DFT results

* amorphous InGaZnO4, O atom (bonded to 1 In, 1 Ga and 2 Zn; 2.85 Å from the defect) at interstitial H (charge +1; as a hydroxyl; nearest metals Zn at 2.2 Å, In at 2.6 Å, Ga at 2.7 Å, In at 2.8 Å and Ga at 2.9 Å): LAK on r2SCAN geometries (remark: such values missed their lab check; a learned potential made the glass) ¹⁷O C_Q 1.12 MHz